Formula & Case & Functional & Remark & Shortest O-Hf bond distance [Å] & Length of the longest oxygen–hafnium bond [Å] & Oxygen–boron bond distance to the adsorbate [Å] \\
\hline
bare monoclinic HfO2(001) & surface O atom (bonded to 2 Hf, and to B of the adsorbate; level with the adsorbate-free surface's top heavy atom) beside intact adsorbed BF3, coverage 0.95 per nm² & r2SCAN+rVV10 & the surface is metastable, as it has a lower form; partly dissociated, with a bond stretched by over 18%; at best metastable, as a reacted form is lower; a bond of the surface opens & 2.11 & 2.16 & 1.40 \\